Task: estimate the PBEsol result for a neutral vacancy on the Cr sublattice in MgMnCr₄Se₈ in F4̄3m (28-atom cell).
Answer: total spin magnetic moment of the cell 28 μ_B and highest spin magnetic moment among all atomic sites 3.974 μ_B

Task: estimate the MACE-MPA-0 (machine-learned potential) result for MgNi2Ga in P4/mmm.
Answer: lowest q = 0 optical phonon frequency ν_opt (minus sign if imaginary) 139.3 cm-1

Q: What does r2SCAN give for a Co₃Ni₂O₈(100) slab in C2/m (4.4 Å film)?
A: The average nearest-neighbor distance ⟨dNN⟩ is 1.826 Å, the film thickness t from the outermost nuclear positions is 3.144 Å and the shortest interatomic distance d_min is 1.807 Å.

Q: What does PBEsol give for Ni2GeS4 in Fd-3m?
A: The V/N is 16.3 A^3/atom.

Q: What does LDA give for a freestanding sheet of HgTeSe₂ in C2/m (2 layers)?
A: The CBM depth below vacuum is 4.44 eV.

Q: What does PBEsol give for the (010) surface of PtNiCu6 in C2/m (3.6 Å film) (remark: doubtful)?
A: The electronic density of states near the Fermi level (within about 0.2 eV) is 0.559 states/eV per atom.

Q: What does r2SCAN give for the neutral H interstitial in Sc₄BiSb₂ in I4̄2d (28-atom cell, from the pure elements)?
A: The defect formation enthalpy ΔHf is -0.24 eV.

Q: What does HISS give for a neutral Al-on-Ga antisite (next to 1 Al, 8 Ga and 3 Y) in YGa4Al in Pmma (48-atom cell)?
A: The electronic density of states near the Fermi level (within about 0.4 eV) is 0.297 states/eV per atom.

Task: estimate the PBEsol result for SrLa2 in P-3m1.
Answer: ΘD (elastic) 140.9 K

Q: What does PBEsol give for a TmPd₂Si₂(100) slab in I4/mmm (6.1 Å film)?
A: The electronic density of states near the Fermi level (within about 0.2 eV) is 2.329 states/eV per atom, the near-EF spin polarization is -66.50 % and the highest spin magnetic moment among all atomic sites is 1.381 μ_B.

Q: What does PBEsol give for Nb on the Hf site (next to 3 C and 3 N) in Hf₂ZrC₂N in P3m1 (1 in 8)?
A: The energy of substitution is 1.16 eV.

Task: estimate the r2SCAN+SOC result for Ga₃AlN₂P₂ in R3m (remark: doubtful: it includes the strain energy of another functional's geometry).
Answer: heat of formation -0.39 eV per atom